Calculated properties

Q: What does DFT-PBEsol give for V$_{As}^{0}$ in AsIrTe [P2$_{1}$3, #198] (48-atom cell, from the pure elements)?
A: The formation energy is 3.98 eV.